Calculated properties

- Si2PF11 in Cm, No. 8, element: P: the Bethe-Salpeter equation for an X-ray absorption spectrum (on r2SCAN's bands) P K-edge XANES first-peak cross section (BSE) 1.293 Mb